Calculated properties

a single Os adatom on Ru(10-10) by PBEsol (remark: functionals disagree on its spin) => nearest-neighbour distance to Ru at the preferred adsorption site 2.48 Å, adatom height at the lowest-energy site, relative to the outermost atom of the clean surface 1.40 Å, Bader charge at the most stable site -0.15 e, absolute value of the Hirshfeld-projected spin moment on the adatom, most stable site 0.00 μ_B